DFT results

1. PtPd5 in C2/m, No. 12, (010) face, 12.4 Å thick film: HSE06 density of states within about 0.2 eV of the Fermi energy 1.258 states/eV per atom
2. Ag2SnSe3 in Imm2, No. 44: HLE17 density of states within about 0.2 eV of the Fermi energy 0.053 states/eV per atom
3. AuSn5P4 in I4/mmm, No. 139, (100) face, 7.8 Å thick film: SG4 (remark: doubtful) density of states within about 0.2 eV of the Fermi energy 0.399 states/eV per atom
4. Ce2Fe2O3S2 in I4/mmm, No. 139: rMS-RPBEl (remark: doubtful) density of states within about 0.2 eV of the Fermi energy 1.117 states/eV per atom, spin polarization near EF -87.79 %, largest local spin magnetic moment μ_spin 3.181 μ_B
5. Sc4RuAg3 in P4/mmm, No. 123, (110) face, 6.9 Å thick film: PBEsol density of states within about 0.2 eV of the Fermi energy 0.963 states/eV per atom
6. Lu2Ni2In in P4/mbm, No. 127: PBEsol (remark: doubtful) density of states within about 0.2 eV of the Fermi energy 0.634 states/eV per atom
7. Nb4AlC2P in P-6m2, No. 187, (11-20) face, 4.8 Å thick film: LDA density of states within about 0.2 eV of the Fermi energy 0.659 states/eV per atom
8. SrMgPdSi2 in I-4m2, No. 119, (100) face, 6.3 Å thick film: r2SCAN+rVV10 density of states within about 0.2 eV of the Fermi energy 0.377 states/eV per atom
9. AuCu2In4 in C2/m, No. 12, (100) face, 3.6 Å thick film: PBEsol density of states within about 0.2 eV of the Fermi energy 0.540 states/eV per atom
10. TiCoGa2 in Cmcm, No. 63, (001) face, 12.3 Å thick film: PBEsol density of states within about 0.2 eV of the Fermi energy 0.470 states/eV per atom
11. RhPt5Pd4 in P4/mmm, (110) surface, 3.9 Å film: HSE06 density of states within about 0.2 eV of the Fermi energy 0.941 states/eV per atom
12. Co2B in I4/mcm, No. 140, (100) face, 7.4 Å thick film: PBEsol density of states within about 0.2 eV of the Fermi energy 1.182 states/eV per atom, spin polarization near EF -60.88 %, largest local spin magnetic moment μ_spin 1.339 μ_B
13. AgCuAl in P21/m, No. 11, (010) face, 11.0 Å thick film: vdW-DF-C09 (remark: doubtful) density of states within about 0.2 eV of the Fermi energy 0.255 states/eV per atom
14. W2ReS5Se in Cm, sheet, 1 layer: SOGGA density of states within about 0.2 eV of the Fermi energy 0.488 states/eV per atom
15. Ti5PtZn2 in I4/mmm, No. 139, (100) face, 7.6 Å thick film: HISS density of states within about 0.2 eV of the Fermi energy 0.824 states/eV per atom
16. AuAg in Pmma, No. 51, (001) face, 10.0 Å thick film: r2SCAN+SOC density of states within about 0.2 eV of the Fermi energy 0.267 states/eV per atom
17. LaNi2In in R-3m, (11-20) surface, 8.8 Å film: MS-PBEl density of states within about 0.2 eV of the Fermi energy 0.742 states/eV per atom
18. CoNbGe2 in P4/nmm, (100) surface, 12.9 Å film: r2SCAN density of states within about 0.2 eV of the Fermi energy 0.529 states/eV per atom
19. YbZnSn, film, in (11-20) orientation,, approximately 9 Å thick, with In on the outermost Sn sites: r2SCAN (remark: doubtful) density of states within about 0.2 eV of the Fermi energy 1.706 states/eV per atom
20. LaCuAlSi2 in I-4m2, No. 119, (100) face, 8.1 Å thick film: WC (remark: doubtful) density of states within about 0.2 eV of the Fermi energy 0.337 states/eV per atom
21. LaPdCuSn2 in P21/m, No. 11: r2SCAN density of states within about 0.2 eV of the Fermi energy 0.424 states/eV per atom
22. PtAu4Ag4 in I4/mmm, (110) surface, 12.1 Å film: r2SCAN+D3(BJ)-ATM density of states within about 0.2 eV of the Fermi energy 0.227 states/eV per atom
23. SrCu2In5 in C2/m, (001) surface, 8.1 Å film: HSE12 density of states within about 0.2 eV of the Fermi energy 0.364 states/eV per atom
24. Ru2BiO6 in P-31m, No. 162, (11-20) face, 5.2 Å thick film: PBEsol density of states within about 0.2 eV of the Fermi energy 0.695 states/eV per atom
25. Cu8Si in I4/mmm, No. 139, (101) face, 13.1 Å thick film: PBEsol density of states within about 0.2 eV of the Fermi energy 0.296 states/eV per atom
26. IrAg2Zn8 in Immm, (001) surface, 17.0 Å film: MVS density of states within about 0.2 eV of the Fermi energy 0.300 states/eV per atom
27. Co2Ag3Cu in P3m1, No. 156, (11-20) face, 5.4 Å thick film: PBEsol density of states within about 0.2 eV of the Fermi energy 0.733 states/eV per atom, spin polarization near EF -54.48 %, largest local spin magnetic moment μ_spin 1.812 μ_B
28. BaCuSe2 in P4/nmm, No. 129: MS1 density of states within about 0.2 eV of the Fermi energy 0.327 states/eV per atom
29. WAg in Cmme, No. 67, (100) face, 9.4 Å thick film: r2SCAN density of states within about 0.2 eV of the Fermi energy 0.566 states/eV per atom
30. SrZn2Al2, film, in (100) orientation,, thickness ≈ 8 Å, indices referred to the ordered cell, Ga substituted for the outermost Al: PBEsol (remark: doubtful) density of states within about 0.2 eV of the Fermi energy 0.466 states/eV per atom
31. ScPdSi, film, in (11-20) orientation,, thickness ≈ 11 Å, indices referred to the ordered cell, Ni substituted for the outermost Pd: HSE06 density of states within about 0.2 eV of the Fermi energy 0.344 states/eV per atom
32. La2ScZn in P4mm, No. 99: HSE06 density of states within about 0.2 eV of the Fermi energy 0.891 states/eV per atom, average vF 3.813 10⁵ m/s